First-principles data

crystal & system & functional & remark & result \\
\hline
gaseous PFBr & name: bromofluorophosphorus & B2GP-PLYP-D3(BJ)//ωB97X-D3(BJ) & not checked against measurements & vertical IP 8.77 eV; adiabatic IP 8.60 eV; vertical EA 1.01 eV; adiabatic electron affinity (AEA) 1.26 eV; E(neutral) − E(anion) at the anion's equilibrium geometry 1.44 eV \\
the reaction BBB* → B2* + B* on Al-terminated RuAl(100) & - & RPBE//rev-vdW-DF2 & the saddle has no imaginary mode on a rigid slab & forward activation barrier from the adsorbed reactant 1.96 eV \\
the reaction Al(CH3)Cl2* → AlCl2* + CH3* on Mo(110) & - & harmonic transition-state theory on r2SCAN+rVV10//rev-vdW-DF2 & the same calculation in rev-vdW-DF2 missed its lab check on barriers; no saddle, as the path falls straight to the products; a reactant or product has no intact minimum; further bonds break past the saddle & 300 °C reverse rate constant per site at unit coverages, log10(k/s⁻¹) 7.0 \\
fluorinated α-Al2O3(0001), with 15.3 F per nm² & ligand transfer F* + BCl3 → Cl* + BFCl2, which hands Cl to a top Al atom (originally bonded to 3 O and 3 F; already with 1 Cl in place of as many F), 1.37 nm² cell & transition-state theory on r2SCAN+rVV10 & this method missed its lab check on barriers; a surface atom is also pulled from its site; the products lie above the transition state & base-10 logarithm of the forward rate constant in s⁻¹ at 150 °C, with the adsorbed state as the initial state -14.3; base-10 logarithm of the forward rate constant in s⁻¹ at 250 °C, with the adsorbed state as the initial state -9.1; base-10 logarithm of the forward rate constant in s⁻¹ at 350 °C, with the adsorbed state as the initial state -5.6 \\
Ti atom occupying an Ta site in amorphous Ru$_{37}$Ta$_{37}$N$_{26}$ & averaged over sites & RPBE on r2SCAN geometries & not checked against measurements; a learned potential made the glass; only 2 sites gave a value; sites were chosen for an easy hop of the host's atom & E$_{bind}$ to an adjacent Ta vacancy (> 0 for attraction) -0.07 eV; vacancy exchange barrier with a neighboring Ta vacancy 0.97 eV; activation energy of the vacancy hop relative to that of Ta itself (difference in barriers minus vacancy binding) -0.45 eV \\
m-HfO$_2$(001) surface hydroxylated with 7.6 bridge-bonded OH per nm² & reaction O-H* + ZrCp(NMe2)3 → O-Zr(C5H5)(NMe2)2* + HNMe2 (first ligand exchange), surface supercell of 1.06 nm² & r2SCAN+rVV10 & crowded by its periodic images & ΔZPE‡ (transition state minus adsorbed state) -0.10 eV; zero-point vibrational contribution to the energy of the activated complex, relative to the separated reactants -0.02 eV \\
hydroxylated m-ZrO$_2$($\bar{1}$11) slab carrying 4.5 bridging OH per nm² & MoO2Cl2 adsorbed on a full inhibitor layer of acetic acid (bound by AcOH + OH* → C2H3O2* + H2O; 4.5 per nm²), less one molecule per cell,, supercell area of 1.33 nm² & HSE06-D3(BJ)//r2SCAN+rVV10 & not checked against measurements; includes a rearrangement of the surface & adsorption energy of the intact molecule, negative when bound -2.14 eV \\
solid Pt(C9H5F5NO)2 (C9H5F5NO has SMILES [O-]C(=Cc1ccccn1)C(F)(F)C(F)(F)F) & hypothetical P21/c molecular crystal with 2 formula units in the primitive cell, packing taken from the Pd analog & rev-vdW-DF2 & - & density 2.382 g/cc; unique-axis lattice constant 6.014 Å \\